{"compound": "Y4Ga2O9", "space_group": "P21/c, monoclinic", "system": "Ga vacancy defect, lattice site 4e (0.09, 0.67, 0.39), growth environment where the defect forms most readily", "method": "r2SCAN with HSE06 band edges", "remark": "further charges may be stable", "E_form at the VBM (q = +3) [eV]": 0.75, "E_form at the VBM (q = +2) [eV]": 1.66, "E_form at the VBM (q = +1) [eV]": 2.61, "E_form at the VBM (q = 0) [eV]": 4.26, "E_form at the VBM (q = -1) [eV]": 6.22, "E_form at the VBM (q = -2) [eV]": 8.50}